First-principles data

| Crystal | Symmetry | System | experimental value | Theory | Remark | Result |
|---|---|---|---|---|---|---|
| C8H5ClN2O6 | P-1, #2 | - | - | HSE06+D3(BJ) | doubtful: it includes the strain energy of another functional's geometry | energy of formation -0.22 eV per atom |
| Ca3CoC4 | C2/m, #12 | - | - | PBEsol+SOC | - | density of states within about 0.2 eV of the Fermi level 0.317 states/eV per atom |
| Ti6IrBi | Pm-3, #200 | external pressure of 6 GPa | - | HSEsol+SOC | - | density of states within about 0.2 eV of the Fermi level 0.536 states/eV per atom |
| Cs2CuBrCl6 | I4/mmm, #139 | sheared by +4.5% between the [001] and [100] axes | - | DFT-LDA | - | calculated smallest direct gap 0.659 eV |
| C12H4P2Se2 | P-1, #2 | - | - | PBEsol+D3(BJ) | - | calculated smallest direct gap 0.898 eV |
| Na5CuN2 | I4/mmm, #139 | uniaxial [001] strain of +1% | - | revTPSS | - | calculated band gap 0.00 eV |
| Ca2Pt2Zn | Immm | - | - | rev-vdW-DF2 | - | energy of formation -0.87 eV per atom |
| Co | P4132, #213 | ε_biax = -1.2% in the (001) plane | unstrained Co (close-packed): saturation moment per atom = 1.7 μB | HISS | - | net moment 1.84 μB per atom |
| CaLaAuCu | F-43m, #216 | - | - | r²SCAN | - | elastic constant C44 23.81 GPa; Poisson's ratio (Hill average) 0.333; longitudinal speed of sound in a polycrystal 3.513 km/s; transverse speed of sound in a polycrystal 1.760 km/s; elastic Debye temperature 203.0 K |
| C16H4Br4N4 | P-1 | - | - | rVV10 | - | calculated smallest direct gap 1.449 eV |
| MgLaFe2Sb2 | P-3m1 | - | - | WC | - | net moment 0.58 μB per atom |
| Sc4MoIr3 | I4/mmm, #139 | - | - | GGA-PBEsol | doubtful | spin polarisation near the Fermi level -16.49 %; largest spin moment on one atom 0.453 μB |
| C4H12Br4FeP | F-43m, #216 | external pressure of 2 GPa | - | HISS | - | hole mass (harmonic mean over directions) 0.827 m_e; largest spin moment on one atom 4.045 μB |
| B1 GaN | - | ε_biax = -1.5% in the (110) plane | - | GFN1-xTB (tight binding) | - | energy relative to the unstrained cell 3.615 meV/atom; mean in-plane stress, positive in tension -3.601 GPa |
| Cd2PbSe2Te | P3m1, #156 | - | - | DFT-LDA | - | hole mass (harmonic mean over directions) 0.372 m_e |
| TlInCuCl2Br2 | I4mm, #107 | - | - | HSE | - | calculated band gap 0.00 eV |
| ScCu4P2 | P42/mnm | - | - | PET-OMat-S (machine-learned potential) | - | bulk modulus 130 GPa |
| Ti2CoPt2CuAl2 | P-4m2 | +1.5% shear strain between [001] and [100] | - | PBEsol+DMFT | not the ground state | largest lasting moment of a d shell in the paramagnet 1.316 μB; largest instantaneous moment of a d shell 1.690 μB |
| Mn2B3 | P63/mmc, #194 | - | - | GGA-PBEsol | - | volume 7.9 Å³ per atom |
| Au2In | P63/mmc, #194 | - | - | r²SCAN | doubtful | density 14.71 g/cm³ |
| Ta3CdN | Cmcm, #63 | - | - | r²SCAN | - | volume 15.6 Å³ per atom |
| Np2Rh2Sn | P4/mbm | +3% uniaxial strain along [001] | - | GGA-PBEsol | - | net moment 1.32 μB per atom |
| Fe2ZrSi2 | I4/mmm, #139 | - | - | PET-OMat-S (machine-learned potential) | - | volume 13.8 Å³ per atom |
| Pd3InSn2 | P-6m2 | at 4 GPa | - | HSE | - | density of states within about 0.2 eV of the Fermi level 0.293 states/eV per atom |
| LiP3O8 | C2/m, #12 | - | - | r²SCAN | - | mean distance from the P site to its first shell of neighbours 1.602 Å |
| RbKLiP | P63mc, #186 | - | - | PET-OMat-S (machine-learned potential) | doubtful: it relaxed to a cell whose proportions differ from the given one's by over 8%; without LO-TO splitting | top optical phonon 294 cm⁻¹ |
| MoCo2Ti | I4/mmm | at 2.5 GPa | - | r²SCAN | - | density of states within about 0.2 eV of the Fermi level 1.082 states/eV per atom; mean Fermi velocity 3.400 10⁵ m/s |
| Nb2HfTaC2N2 | C2/m, #12 | - | - | SevenNet-0 (machine-learned potential) | - | energy of formation -0.97 eV per atom |
| ordered Rb1.5K0.5CuSb | Pm, #6 | - | - | BEEF-vdW | doubtful | hole mass (harmonic mean over directions) 1.822 m_e |
| Hf4Ru3Co | Pmmm, #47 | - | - | PBEsol+SOC | - | net moment 0.08 μB per atom |
| MgSe2 | Pa-3 | on the lattice of MgTe2 | - | HSE06@PBE | - | calculated band gap 2.27 eV |
| ordered Cd0.8Zn0.2S0.6Te0.4 | Cm, #8 | - | - | DFT-LDA | - | calculated smallest direct gap 0.456 eV |